Computed values

Crystal	Symmetry	Functional	Result
orthorhombic intermetallic La7Ru2Ag2	Imm2, orthorhombic	r²SCAN	mean Bader basin volume (La) 27.9 Å³; mean Bader basin volume (Ru) 31.0 Å³; mean Bader basin volume (Ag) 34.0 Å³
hexagonal intermetallic BaAlSn	P-6m2, hexagonal	r²SCAN	elastic constant (C11) 93.3 GPa; elastic constant (C12) 33.1 GPa; elastic constant (C13) 18.5 GPa; elastic constant (C33) 59.7 GPa; elastic constant (C44) 28.2 GPa